Computed values

r²SCAN gives an In atom (bonded to 6 O; 3.96 Å from the defect) at an O vacancy (charge 0; the missing O was bonded to 2 Ga and 1 Zn; nearest metals Ga at 1.6 Å, Ga at 1.6 Å, Zn at 2.0 Å, Zn at 3.8 Å and In at 3.8 Å) in amorphous InGaZnO₄ (a-InGaZnO₄) (remark: not checked against measurements; a learned potential made the glass; with the core hole its sign may differ) an initial-state In 1s binding-energy shift (relative to its element's mean in the defect-free film) of 0.39 eV and an initial-state In 1s binding-energy shift (relative to the same atom without the defect) of 0.08 eV.